[GGA-PBEsol] VTa (space group R-3m): near-Fermi-level density of states (DOS, window half-width ≈ 0.2 eV) = 1.790 states/eV per atom, average band velocity magnitude at EF = 3.626 10⁵ m/s
[GGA-PBEsol] YLa (space group P-6m2, #187), (0001) biaxial strain, ε∥ = +3.6%, ε⊥ = 0: near-Fermi-level density of states (DOS, window half-width ≈ 0.2 eV) = 2.006 states/eV per atom, average band velocity magnitude at EF = 2.599 10⁵ m/s, mean in-plane stress σ∥ (positive = tensile) = 2.433 GPa
[GGA-PBE] Ru2LaGe2 (space group I4/mmm, #139), -2% (110) biaxial strain: near-Fermi-level density of states (DOS, window half-width ≈ 0.2 eV) = 0.456 states/eV per atom, elastic strain energy = 11.51 meV atom⁻¹, mean in-plane stress σ∥ (positive = tensile) = -4.963 GPa
[vdW-DF] Mo2Nb2CAs3 (space group P3m1, #156): near-Fermi-level density of states (DOS, window half-width ≈ 0.2 eV) = 0.484 states/eV per atom
[r2SCAN+D3(BJ)] TaMoC2 (space group P4/mmm): near-Fermi-level density of states (DOS, window half-width ≈ 0.2 eV) = 0.443 states/eV per atom
[GGA-PBEsol] ZnPtZr4 (space group C2/m, #12), +1% (001) biaxial strain: near-Fermi-level density of states (DOS, window half-width ≈ 0.2 eV) = 0.723 states/eV per atom, elastic strain energy = 2.520 meV atom⁻¹, mean in-plane stress σ∥ (positive = tensile) = 2.020 GPa
[revPBE] NbSe2 (niobium diselenide), freestanding sheet, εyy = +2.4%, other strain components zero, y in-plane and ⊥ shortest lattice vector: near-Fermi-level density of states (DOS, window half-width ≈ 0.2 eV) = 0.953 states/eV per atom, elastic strain energy = 5.084 meV atom⁻¹, uniaxial stress (tension positive) = 1.955 N/m
[GGA-PBE] MoWN (space group I41md, #109): near-Fermi-level density of states (DOS, window half-width ≈ 0.2 eV) = 0.624 states/eV per atom
[vdW-DF-cx] VTi2Hf2N5 (space group I4/mmm, #139): near-Fermi-level density of states (DOS, window half-width ≈ 0.2 eV) = 0.480 states/eV per atom
[WC] CuNiHf2 (space group Amm2, #38), +0.8% (010) biaxial strain (remark: doubtful: the average over energy may be far from the value at the Fermi level itself, and can even change the other way): near-Fermi-level density of states (DOS, window half-width ≈ 0.2 eV) = 0.969 states/eV per atom
[GGA-PBE] GaGe (space group I-4m2): near-Fermi-level density of states (DOS, window half-width ≈ 0.2 eV) = 0.446 states/eV per atom
[AM05+U] NbVO4 (space group Cmmm, #65), at a pressure of 10 GPa: near-Fermi-level density of states (DOS, window half-width ≈ 0.2 eV) = 0.408 states/eV per atom, spin polarisation near the Fermi level = 86.13 %, maximum site-projected spin moment = 1.778 Bohr magnetons